Simulation summary

rev-vdW-DF2 gives the reaction MoCp(CO)2(NO)(g) + 3/2 N2H4(g) → Mo(s) + 4 HCN(g) + 3 CO(g) + 7/2 H2(g) (remark: this method missed its lab check, putting depositions too far uphill) an electronic reaction energy of 6.48 eV, a reaction free energy with each gas at 1 bar (200 °C) of -0.24 eV, a reaction free energy with each gas at 1 bar (300 °C) of -1.39 eV and a reaction free energy with each gas at 1 bar (400 °C) of -2.55 eV.